DFT results

Formula; Space group; Theory; Result
tetragonal Rb4F2BrCl; P4/m; PBE; electron effective mass 0.43 m_e
CoAuAs2S2; P21; MACE-MPA-0 (machine-learned potential); average volume per atom 17.0 Å^3/atom